{"compound": "HfSeTe", "space_group": "P3m1, trigonal", "system": "isolated sheet, 2 layers", "method": "MS2", "work function [eV]": 4.96}